Relaxed structures from a DFT study of ClF3 adsorbed on bare β-Si3N4(0001)

They can include metastable forms and reference structures, such as a clean host or a free molecule. Learned potentials proposed many of the starting structures, and made any amorphous part.

A slab (ClF3H18N60Si45), relaxed in r2SCAN+rVV10 with the first 60 atoms held:
127
Lattice="13.1581 0 0 -6.5791 11.3953 0 0 0 28" pbc="T T F"
H 10.907 0.976 5
H 6.859 1.361 5
H 1.971 1.461 5
H 4.328 4.775 5
H 0.28 5.159 5
H 8.55 5.26 5
H -2.251 8.573 5
H 6.859 8.957 5
H 1.971 9.058 5
H 4.546 1.866 5.36
H -0.657 2.727 5.36
H 9.268 3.005 5.359
H -2.033 5.664 5.36
H 5.922 6.525 5.36
H 2.689 6.803 5.359
H 4.546 9.463 5.36
H -0.657 10.323 5.36
H -3.89 10.602 5.359
N 8.772 0 6.197
Si 10.487 0.212 6.197
Si 7.731 1.379 6.197
Si 1.52 2.207 6.197
N -0.203 2.392 6.197
N 4.609 2.426 6.197
N 8.752 2.779 6.197
N 2.193 3.798 6.197
Si 3.908 4.011 6.197
Si 1.152 5.177 6.197
Si 8.099 6.006 6.197
N -1.97 6.225 6.197
N 6.376 6.191 6.197
N 2.173 6.577 6.197
N -4.386 7.597 6.197
Si -2.672 7.809 6.197
Si 7.731 8.975 6.197
Si 1.52 9.804 6.197
N -0.203 9.989 6.197
N 4.609 10.023 6.197
N -4.406 10.375 6.197
N 4.386 0 7.649
N 10.985 1.02 7.649
N 1.97 1.372 7.649
N 6.782 1.406 7.649
Si 5.059 1.591 7.649
Si -1.152 2.42 7.649
Si 9.251 3.586 7.649
N -2.193 3.799 7.649
N 4.406 4.818 7.649
N 0.203 5.205 7.649
N 8.549 5.171 7.649
Si -1.52 5.389 7.649
Si 5.427 6.218 7.649
Si 2.672 7.384 7.649
N 4.386 7.597 7.649
N -2.173 8.617 7.649
N 1.97 8.969 7.649
N 6.782 9.003 7.649
Si 5.059 9.188 7.649
Si -1.152 10.017 7.649
Si -3.908 11.183 7.649
N 8.776 0.008 9.111
Si 10.514 0.188 9.116
Si 7.747 1.406 9.072
Si 1.492 2.2 9.116
N -0.235 2.363 9.123
N 4.641 2.417 9.102
N 8.742 2.82 9.111
N 2.181 3.795 9.12
Si 3.905 3.982 9.065
Si 1.152 5.208 9.123
Si 8.068 6.005 9.07
N -1.935 6.208 9.109
N 6.354 6.156 9.1
N 2.165 6.607 9.085
N 8.771 7.597 9.122
Si -2.654 7.775 9.071
Si 7.752 9.011 9.07
Si 1.487 9.813 9.063
N -0.235 9.962 9.108
N 4.646 10.015 9.091
N -4.417 10.422 9.11
N 6.811 1.328 10.542
N 4.329 4.839 10.52
N 8.574 5.226 10.549
N 4.406 7.589 10.522
N -2.263 8.629 10.538
N 6.801 8.937 10.53
N 2.022 9.021 10.516
N 4.385 0.011 10.598
N 10.941 0.987 10.612
N 1.957 1.422 10.6
Si 5.078 1.595 10.627
Si -1.212 2.403 10.582
Si 9.236 3.603 10.638
N 10.956 3.798 10.603
N 0.242 5.202 10.614
Si -1.493 5.386 10.641
Si 5.412 6.194 10.609
Si 2.692 7.397 10.574
Si 5.062 9.178 10.593
Si -1.178 10.005 10.631
Si -3.914 11.212 10.638
Si 7.965 1.414 11.794
Si 3.824 3.822 11.787
Si 7.899 6.146 11.803
Si -2.761 7.602 11.796
Si 7.909 9.047 11.806
Si 1.34 9.932 11.78
N -0.164 2.413 11.97
N 4.649 2.455 11.992
N 8.729 2.807 12.017
N -2.056 6.187 12
N 6.312 6.174 12.022
N 2.244 6.652 11.961
N -0.246 9.914 12.013
N 4.62 9.948 11.976
N -4.345 10.344 12.003
Si 10.53 0.047 12.064
Si 1.545 2.246 12.073
Si 1.251 5.341 12.069
N 2.202 3.857 12.23
N 2.17 11.351 12.214
N 8.725 7.591 12.273
F 1.931 1.423 13.347
F 10.925 0.797 13.385
Cl -0.836 3.049 13.425
F 0.368 5.508 13.361

A slab (ClF3H18N60Si45), relaxed in r2SCAN+rVV10 with the first 60 atoms held:
127
Lattice="13.1581 0 0 -6.5791 11.3953 0 0 0 28" pbc="T T F"
H 10.907 0.976 5
H 6.859 1.361 5
H 1.971 1.461 5
H 4.328 4.775 5
H 0.28 5.159 5
H 8.55 5.26 5
H -2.251 8.573 5
H 6.859 8.957 5
H 1.971 9.058 5
H 4.546 1.866 5.36
H -0.657 2.727 5.36
H 9.268 3.005 5.359
H -2.033 5.664 5.36
H 5.922 6.525 5.36
H 2.689 6.803 5.359
H 4.546 9.463 5.36
H -0.657 10.323 5.36
H -3.89 10.602 5.359
N 8.772 0 6.197
Si 10.487 0.212 6.197
Si 7.731 1.379 6.197
Si 1.52 2.207 6.197
N -0.203 2.392 6.197
N 4.609 2.426 6.197
N 8.752 2.779 6.197
N 2.193 3.798 6.197
Si 3.908 4.011 6.197
Si 1.152 5.177 6.197
Si 8.099 6.006 6.197
N -1.97 6.225 6.197
N 6.376 6.191 6.197
N 2.173 6.577 6.197
N -4.386 7.597 6.197
Si -2.672 7.809 6.197
Si 7.731 8.975 6.197
Si 1.52 9.804 6.197
N -0.203 9.989 6.197
N 4.609 10.023 6.197
N -4.406 10.375 6.197
N 4.386 0 7.649
N 10.985 1.02 7.649
N 1.97 1.372 7.649
N 6.782 1.406 7.649
Si 5.059 1.591 7.649
Si -1.152 2.42 7.649
Si 9.251 3.586 7.649
N -2.193 3.799 7.649
N 4.406 4.818 7.649
N 0.203 5.205 7.649
N 8.549 5.171 7.649
Si -1.52 5.389 7.649
Si 5.427 6.218 7.649
Si 2.672 7.384 7.649
N 4.386 7.597 7.649
N -2.173 8.617 7.649
N 1.97 8.969 7.649
N 6.782 9.003 7.649
Si 5.059 9.188 7.649
Si -1.152 10.017 7.649
Si -3.908 11.183 7.649
Si 10.484 0.184 9.064
Si 7.731 1.41 9.123
Si 1.489 2.206 9.07
N -0.225 2.358 9.1
N 4.643 2.41 9.109
N 8.744 2.809 9.084
N 2.191 3.798 9.121
Si 3.925 3.977 9.071
Si 1.172 5.213 9.07
Si 8.066 6.015 9.063
N -1.933 6.217 9.091
N 6.344 6.163 9.108
N 2.163 6.624 9.11
N -4.382 7.604 9.11
Si -2.644 7.785 9.116
Si 7.747 9.003 9.072
Si 1.492 9.797 9.116
N -0.235 9.96 9.123
N 4.641 10.014 9.102
N -4.416 10.417 9.111
N 2.181 11.392 9.12
N 10.908 1.04 10.521
N 1.995 1.428 10.548
N -2.173 3.79 10.522
N 4.315 4.83 10.537
N 0.222 5.139 10.53
N 8.601 5.222 10.517
N 6.811 8.925 10.542
N 4.377 -0.001 10.603
N 6.821 1.403 10.613
Si 5.086 1.587 10.641
Si -1.167 2.395 10.609
Si 9.272 3.599 10.573
Si -1.517 5.38 10.593
Si 5.401 6.206 10.631
Si 2.665 7.414 10.638
N 4.385 7.607 10.598
N -2.217 8.583 10.612
N 1.957 9.02 10.601
Si 5.078 9.191 10.627
Si -1.212 10.001 10.582
Si -3.923 11.2 10.638
Si 10.403 0.024 11.786
Si 1.32 2.347 11.803
Si 3.818 3.804 11.796
Si 1.33 5.249 11.806
Si 7.919 6.133 11.78
Si -5.193 9.011 11.794
N -0.267 2.376 12.022
N 4.523 2.388 12.001
N 8.824 2.853 11.96
N -1.96 6.148 11.975
N 6.332 6.115 12.013
N 2.233 6.546 12.003
N -0.165 10.012 11.971
N 4.649 10.052 11.992
N -4.429 10.404 12.017
Si 7.83 1.542 12.067
Si -2.629 7.643 12.064
Si 1.544 9.843 12.073
N 8.781 0.059 12.23
N 8.748 7.553 12.214
N 2.146 3.792 12.273
F 1.928 9.019 13.348
F 6.946 1.71 13.358
F -2.232 8.392 13.385
Cl -0.836 10.646 13.427

A slab (ClF3H18N60Si45), relaxed in r2SCAN+rVV10 with the first 60 atoms held:
127
Lattice="13.1581 0 0 -6.5791 11.3953 0 0 0 28" pbc="T T F"
H 10.907 0.976 5
H 6.859 1.361 5
H 1.971 1.461 5
H 4.328 4.775 5
H 0.28 5.159 5
H 8.55 5.26 5
H -2.251 8.573 5
H 6.859 8.957 5
H 1.971 9.058 5
H 4.546 1.866 5.36
H -0.657 2.727 5.36
H 9.268 3.005 5.359
H -2.033 5.664 5.36
H 5.922 6.525 5.36
H 2.689 6.803 5.359
H 4.546 9.463 5.36
H -0.657 10.323 5.36
H -3.89 10.602 5.359
N 8.772 0 6.197
Si 10.487 0.212 6.197
Si 7.731 1.379 6.197
Si 1.52 2.207 6.197
N -0.203 2.392 6.197
N 4.609 2.426 6.197
N 8.752 2.779 6.197
N 2.193 3.798 6.197
Si 3.908 4.011 6.197
Si 1.152 5.177 6.197
Si 8.099 6.006 6.197
N -1.97 6.225 6.197
N 6.376 6.191 6.197
N 2.173 6.577 6.197
N -4.386 7.597 6.197
Si -2.672 7.809 6.197
Si 7.731 8.975 6.197
Si 1.52 9.804 6.197
N -0.203 9.989 6.197
N 4.609 10.023 6.197
N -4.406 10.375 6.197
N 4.386 0 7.649
N 10.985 1.02 7.649
N 1.97 1.372 7.649
N 6.782 1.406 7.649
Si 5.059 1.591 7.649
Si -1.152 2.42 7.649
Si 9.251 3.586 7.649
N -2.193 3.799 7.649
N 4.406 4.818 7.649
N 0.203 5.205 7.649
N 8.549 5.171 7.649
Si -1.52 5.389 7.649
Si 5.427 6.218 7.649
Si 2.672 7.384 7.649
N 4.386 7.597 7.649
N -2.173 8.617 7.649
N 1.97 8.969 7.649
N 6.782 9.003 7.649
Si 5.059 9.188 7.649
Si -1.152 10.017 7.649
Si -3.908 11.183 7.649
N 8.764 0.005 9.111
Si 10.494 0.189 9.068
Si 7.735 1.417 9.114
Si 1.49 2.193 9.117
N -0.229 2.369 9.096
N 4.648 2.412 9.112
N 8.746 2.816 9.1
N 2.2 3.792 9.12
Si 3.927 3.984 9.092
Si 1.174 5.194 9.067
Si 8.061 6.001 9.073
N -1.939 6.211 9.105
N 6.343 6.161 9.109
N 2.161 6.616 9.107
N 8.77 7.593 9.123
Si -2.658 7.777 9.069
Si 7.75 9.007 9.071
Si 1.489 9.81 9.069
N -0.232 9.952 9.107
N 4.652 10.018 9.106
N -4.414 10.413 9.107
N 10.908 1.043 10.531
N 0.221 5.14 10.526
N 8.594 5.213 10.54
N -2.24 8.602 10.547
N 6.813 8.919 10.54
N 2.025 9.046 10.54
N 1.978 1.413 10.597
N 6.822 1.374 10.595
Si 5.092 1.554 10.608
Si -1.148 2.416 10.612
Si 9.251 3.577 10.622
N -2.191 3.799 10.581
N 4.334 4.833 10.564
Si -1.499 5.379 10.62
Si 5.399 6.22 10.625
Si 2.661 7.415 10.628
N 4.378 7.609 10.592
Si 5.08 9.187 10.63
Si -1.162 9.986 10.629
Si -3.907 11.206 10.636
N -2.185 11.373 10.583
Si 1.352 5.256 11.786
Si 7.929 6.122 11.807
Si -2.704 7.563 11.804
Si 7.953 9.007 11.795
Si 1.363 9.986 11.797
Si 3.861 11.391 11.787
N 4.497 2.39 11.942
Si 3.811 3.886 11.895
N -0.24 2.338 11.985
N 8.735 2.826 11.998
N -1.928 6.18 12.03
N 6.348 6.236 12.006
N 2.142 6.636 12.012
N -0.226 9.93 12.012
N 4.678 10.029 12.014
N -4.33 10.323 11.997
Si 7.79 1.482 12.069
Si 1.403 2.204 12.073
N 8.797 0.006 12.233
N 2.132 3.83 12.231
N 8.786 7.556 12.27
F 1.941 1.426 13.329
F 6.827 1.378 13.314
Cl 5.158 3.746 13.54
F 5.386 5.035 14.695

A slab (ClF3H18N60Si45), relaxed in r2SCAN+rVV10 with the first 60 atoms held:
127
Lattice="13.1581 0 0 -6.5791 11.3953 0 0 0 28" pbc="T T F"
H 10.907 0.976 5
H 6.859 1.361 5
H 1.971 1.461 5
H 4.328 4.775 5
H 0.28 5.159 5
H 8.55 5.26 5
H -2.251 8.573 5
H 6.859 8.957 5
H 1.971 9.058 5
H 4.546 1.866 5.36
H -0.657 2.727 5.36
H 9.268 3.005 5.359
H -2.033 5.664 5.36
H 5.922 6.525 5.36
H 2.689 6.803 5.359
H 4.546 9.463 5.36
H -0.657 10.323 5.36
H -3.89 10.602 5.359
N 8.772 0 6.197
Si 10.487 0.212 6.197
Si 7.731 1.379 6.197
Si 1.52 2.207 6.197
N -0.203 2.392 6.197
N 4.609 2.426 6.197
N 8.752 2.779 6.197
N 2.193 3.798 6.197
Si 3.908 4.011 6.197
Si 1.152 5.177 6.197
Si 8.099 6.006 6.197
N -1.97 6.225 6.197
N 6.376 6.191 6.197
N 2.173 6.577 6.197
N -4.386 7.597 6.197
Si -2.672 7.809 6.197
Si 7.731 8.975 6.197
Si 1.52 9.804 6.197
N -0.203 9.989 6.197
N 4.609 10.023 6.197
N -4.406 10.375 6.197
N 4.386 0 7.649
N 10.985 1.02 7.649
N 1.97 1.372 7.649
N 6.782 1.406 7.649
Si 5.059 1.591 7.649
Si -1.152 2.42 7.649
Si 9.251 3.586 7.649
N -2.193 3.799 7.649
N 4.406 4.818 7.649
N 0.203 5.205 7.649
N 8.549 5.171 7.649
Si -1.52 5.389 7.649
Si 5.427 6.218 7.649
Si 2.672 7.384 7.649
N 4.386 7.597 7.649
N -2.173 8.617 7.649
N 1.97 8.969 7.649
N 6.782 9.003 7.649
Si 5.059 9.188 7.649
Si -1.152 10.017 7.649
Si -3.908 11.183 7.649
Si 10.497 0.175 9.068
Si 7.748 1.38 9.064
Si 1.486 2.218 9.07
N -0.238 2.365 9.113
N 4.644 2.423 9.103
N 8.739 2.799 9.097
N 2.18 3.808 9.129
Si 3.912 3.992 9.071
Si 1.152 5.225 9.119
Si 8.076 6.013 9.074
N -1.944 6.214 9.111
N 6.356 6.157 9.105
N 2.176 6.61 9.098
N -4.375 7.607 9.116
Si -2.645 7.799 9.112
Si 7.754 9.002 9.064
Si 1.487 9.771 9.122
N -0.227 9.965 9.091
N 4.639 10.003 9.106
N -4.41 10.414 9.107
N 2.194 11.373 9.121
N 10.904 1.013 10.539
N 6.806 1.316 10.529
N 2.011 1.439 10.537
N 4.336 4.828 10.547
N 8.618 5.228 10.518
N 6.806 8.942 10.52
N 4.381 0.01 10.585
Si 5.078 1.592 10.624
Si -1.174 2.384 10.633
Si 9.218 3.588 10.614
N 10.946 3.774 10.614
N 0.2 5.187 10.587
Si -1.524 5.336 10.567
Si 5.455 6.185 10.646
Si 2.7 7.364 10.627
N 4.422 7.577 10.608
N -2.169 8.604 10.586
N 2.004 8.983 10.595
Si 5.082 9.171 10.62
Si -1.13 10.038 10.612
Si -3.914 11.215 10.624
Si 7.962 1.394 11.774
Si 1.333 2.35 11.806
Si 3.818 3.779 11.784
Si -5.235 9.076 11.781
Si 3.865 11.364 11.802
Si 8.024 6.124 11.853
N -0.166 10.053 11.947
N -0.255 2.322 12.026
N 4.657 2.426 12.009
N 8.704 2.798 11.994
N 6.414 6.109 12.013
N -2.128 6.243 11.963
N 2.228 6.502 11.952
N 4.69 10.004 12.015
N -4.433 10.446 12.013
Si 1.183 5.248 12.055
Si -2.679 7.882 12.055
Si 1.445 9.78 12.072
N 2.177 3.766 12.245
N -4.414 7.656 12.199
N 2.222 11.39 12.246
Cl -3.01 5.314 13.133
F 0.188 5.22 13.281
F 1.942 8.989 13.335
F -2.178 8.57 13.365

A slab (ClF3H18N60Si45), relaxed in r2SCAN+rVV10 with the first 60 atoms held:
127
Lattice="13.1581 0 0 -6.5791 11.3953 0 0 0 28" pbc="T T F"
H 10.907 0.976 5
H 6.859 1.361 5
H 1.971 1.461 5
H 4.328 4.775 5
H 0.28 5.159 5
H 8.55 5.26 5
H -2.251 8.573 5
H 6.859 8.957 5
H 1.971 9.058 5
H 4.546 1.866 5.36
H -0.657 2.727 5.36
H 9.268 3.005 5.359
H -2.033 5.664 5.36
H 5.922 6.525 5.36
H 2.689 6.803 5.359
H 4.546 9.463 5.36
H -0.657 10.323 5.36
H -3.89 10.602 5.359
N 8.772 0 6.197
Si 10.487 0.212 6.197
Si 7.731 1.379 6.197
Si 1.52 2.207 6.197
N -0.203 2.392 6.197
N 4.609 2.426 6.197
N 8.752 2.779 6.197
N 2.193 3.798 6.197
Si 3.908 4.011 6.197
Si 1.152 5.177 6.197
Si 8.099 6.006 6.197
N -1.97 6.225 6.197
N 6.376 6.191 6.197
N 2.173 6.577 6.197
N -4.386 7.597 6.197
Si -2.672 7.809 6.197
Si 7.731 8.975 6.197
Si 1.52 9.804 6.197
N -0.203 9.989 6.197
N 4.609 10.023 6.197
N -4.406 10.375 6.197
N 4.386 0 7.649
N 10.985 1.02 7.649
N 1.97 1.372 7.649
N 6.782 1.406 7.649
Si 5.059 1.591 7.649
Si -1.152 2.42 7.649
Si 9.251 3.586 7.649
N -2.193 3.799 7.649
N 4.406 4.818 7.649
N 0.203 5.205 7.649
N 8.549 5.171 7.649
Si -1.52 5.389 7.649
Si 5.427 6.218 7.649
Si 2.672 7.384 7.649
N 4.386 7.597 7.649
N -2.173 8.617 7.649
N 1.97 8.969 7.649
N 6.782 9.003 7.649
Si 5.059 9.188 7.649
Si -1.152 10.017 7.649
Si -3.908 11.183 7.649
Si 10.503 0.179 9.073
Si 7.751 1.378 9.066
Si 1.49 2.213 9.072
N -0.233 2.369 9.112
N 4.649 2.425 9.111
N 8.737 2.801 9.101
N 2.177 3.806 9.131
Si 3.909 3.995 9.076
Si 1.151 5.214 9.112
Si 8.079 6.015 9.077
N -1.938 6.219 9.108
N 6.354 6.156 9.109
N 2.172 6.606 9.094
N -4.376 7.612 9.119
Si -2.651 7.796 9.107
Si 7.749 9.003 9.07
Si 1.495 9.78 9.112
N -0.222 9.965 9.088
N 4.634 9.999 9.112
N -4.405 10.414 9.112
N 2.201 11.373 9.127
N 10.912 1.027 10.539
N 6.812 1.286 10.534
N 2.03 1.437 10.534
N 8.631 5.238 10.515
N 6.797 8.943 10.523
N 4.394 0.004 10.604
Si 5.091 1.592 10.63
Si -1.165 2.394 10.635
Si 9.223 3.601 10.614
N 10.955 3.784 10.606
N 4.312 4.84 10.553
N 0.204 5.211 10.592
Si -1.533 5.347 10.566
Si 2.71 7.376 10.58
N 4.412 7.57 10.625
N -2.158 8.596 10.585
N 1.979 8.969 10.591
Si 5.078 9.175 10.634
Si -1.154 10.032 10.57
Si -3.914 11.209 10.633
Si 5.459 6.176 10.656
Si 7.972 1.437 11.763
Si 1.356 2.342 11.801
Si 3.862 3.754 11.779
Si 8.006 6.117 11.847
Si -5.24 9.075 11.782
Si 3.871 11.383 11.799
N 2.153 6.534 11.941
N -0.153 9.965 11.933
N -0.229 2.373 12.022
N 4.683 2.404 12.032
N 8.727 2.821 12.008
N 6.403 6.102 12.029
N -2.112 6.253 11.972
N 4.641 9.998 12.024
N -4.421 10.432 12.021
Si 1.164 5.18 12.05
Si -2.695 7.881 12.055
Si 1.517 9.791 12.062
N 8.788 0.014 12.239
N 2.213 3.768 12.244
N 8.735 7.649 12.198
Cl -2.983 5.315 13.143
F 0.208 5.208 13.301
F 1.954 8.996 13.34
F -2.184 8.581 13.357

A slab (ClF3H18N60Si45), relaxed in r2SCAN+rVV10 with the first 60 atoms held:
127
Lattice="13.1581 0 0 -6.5791 11.3953 0 0 0 28" pbc="T T F"
H 10.907 0.976 5
H 6.859 1.361 5
H 1.971 1.461 5
H 4.328 4.775 5
H 0.28 5.159 5
H 8.55 5.26 5
H -2.251 8.573 5
H 6.859 8.957 5
H 1.971 9.058 5
H 4.546 1.866 5.36
H -0.657 2.727 5.36
H 9.268 3.005 5.359
H -2.033 5.664 5.36
H 5.922 6.525 5.36
H 2.689 6.803 5.359
H 4.546 9.463 5.36
H -0.657 10.323 5.36
H -3.89 10.602 5.359
N 8.772 0 6.197
Si 10.487 0.212 6.197
Si 7.731 1.379 6.197
Si 1.52 2.207 6.197
N -0.203 2.392 6.197
N 4.609 2.426 6.197
N 8.752 2.779 6.197
N 2.193 3.798 6.197
Si 3.908 4.011 6.197
Si 1.152 5.177 6.197
Si 8.099 6.006 6.197
N -1.97 6.225 6.197
N 6.376 6.191 6.197
N 2.173 6.577 6.197
N -4.386 7.597 6.197
Si -2.672 7.809 6.197
Si 7.731 8.975 6.197
Si 1.52 9.804 6.197
N -0.203 9.989 6.197
N 4.609 10.023 6.197
N -4.406 10.375 6.197
N 4.386 0 7.649
N 10.985 1.02 7.649
N 1.97 1.372 7.649
N 6.782 1.406 7.649
Si 5.059 1.591 7.649
Si -1.152 2.42 7.649
Si 9.251 3.586 7.649
N -2.193 3.799 7.649
N 4.406 4.818 7.649
N 0.203 5.205 7.649
N 8.549 5.171 7.649
Si -1.52 5.389 7.649
Si 5.427 6.218 7.649
Si 2.672 7.384 7.649
N 4.386 7.597 7.649
N -2.173 8.617 7.649
N 1.97 8.969 7.649
N 6.782 9.003 7.649
Si 5.059 9.188 7.649
Si -1.152 10.017 7.649
Si -3.908 11.183 7.649
N 8.776 0.005 9.118
Si 10.509 0.189 9.112
Si 7.746 1.405 9.074
Si 1.498 2.198 9.116
N -0.231 2.363 9.12
N 4.644 2.423 9.105
N 8.748 2.815 9.112
N 2.18 3.796 9.125
Si 3.902 3.987 9.067
Si 1.148 5.2 9.12
Si 8.069 6.003 9.073
N -1.936 6.208 9.108
N 6.351 6.158 9.105
N 2.164 6.606 9.086
N 8.768 7.596 9.122
Si -2.656 7.777 9.072
Si 7.753 9.01 9.069
Si 1.485 9.815 9.062
N -0.234 9.957 9.11
N 4.642 10.012 9.094
N -4.419 10.421 9.109
N 6.809 1.325 10.54
N 4.304 4.858 10.527
N 8.577 5.221 10.546
Si 2.706 7.421 10.533
N -2.267 8.627 10.536
N 6.801 8.94 10.532
N 2.019 9.018 10.528
N 4.385 0.008 10.587
N 10.951 0.986 10.608
N 1.969 1.421 10.596
Si 5.076 1.591 10.628
Si -1.195 2.406 10.583
Si 9.243 3.602 10.64
N -2.191 3.795 10.603
N 0.241 5.225 10.615
Si -1.502 5.392 10.643
Si 5.421 6.186 10.62
N 4.406 7.59 10.564
Si 5.073 9.176 10.582
Si -1.187 10.002 10.632
Si -3.911 11.209 10.637
Si 7.954 1.425 11.792
Si 3.842 3.806 11.781
Si 7.903 6.137 11.805
Si -2.759 7.6 11.795
Si 7.918 9.047 11.805
Si 1.318 9.948 11.773
N -0.149 2.384 11.972
N 4.651 2.441 12.001
N 8.75 2.797 12.02
N -2.064 6.182 12.008
N 6.318 6.163 12.032
N 2.233 6.66 11.961
N -0.261 9.914 12.022
N 4.654 9.995 11.968
N -4.344 10.346 12.007
Si 10.512 0.092 12.063
Si 1.554 2.23 12.069
Si 1.225 5.292 12.058
N 2.211 3.863 12.231
N 2.165 11.355 12.213
N 8.726 7.588 12.27
F 0.38 5.586 13.35
F 10.918 0.834 13.383
F 1.963 1.436 13.354
Cl -0.801 3.102 13.41
